Calculated properties

compound  space group  system  functional  transition level above valence band (0/-1) [eV]  transition level below conduction band (0/-1) [eV]
CdZnGe2P4  I-4  C incorporated on the P sublattice (C_{P})  r2SCAN with HSE06 band edges  0.03  1.82